DFT results

Q: What does TASK give for an O vacancy with added H near the interface of orthorhombic Hf0.5Zr0.5O2(100) on amorphous SiO2 (in o-Hf₀.₅Zr₀.₅O₂, 0.3 Å away from interface 1) (remark: one site in one model; the passivant doesn't stay bonded at the defect; includes a wider rearrangement of the stack; its depth differs with its charge; the same calculation in HSE06 missed its lab check)?
A: The trap level Et(+3/+1) referenced to EV of orthorhombic Hf₀.₅Zr₀.₅O₂ is 2.96 eV.